Simulation summary

Within r2SCAN, SrCaRh2In4 (Amm2, orthorhombic) is found to have a reflectance (450 nm) of 46 %, a reflectance (550 nm) of 47 %, a reflectance (633 nm) of 56 % and a reflectance (650 nm) of 58 %.
La3Mg7Pd4 (C2/m) was studied in r2SCAN, where its reflectance (450 nm) equals 53 %, its reflectance (550 nm) equals 62 %, its reflectance (633 nm) equals 66 % and its reflectance (650 nm) equals 66 %.